First-principles data

CeCs₂I₆ [Fm-3m] | r2SCAN (remark: doubtful) | hole mass (harmonic mean over directions): 1.008 m_e
Mo₃TaSe₈ [Imm2] | rev-vdW-DF2 | formation energy: -0.7 eV per atom